Computed values

* CuAgBr₆ in No. 149: LDA density of states within about 0.2 eV of the Fermi level 1.431 states/eV per atom
* NdNi4Sn in Cmmm: SevenNet-l3i5 (machine-learned potential) lowest optical phonon at the zone centre (negative if imaginary) 79.08 cm⁻¹